Calculated properties

formula & space group & case & expt. & theory & calculated smallest direct gap [eV] \\
\hline
Ga$_2$PAs & P3m1, no. 156 & +1.6% biaxial strain in the (0001) plane & GaP0.5As0.5 (alloy, F-43m): smallest direct gap = 2.04 eV (polycrystal, 1e+17 carriers per cm³, 300 K, electroreflectance) & GW (G0W0@PBE) & 1.126 \\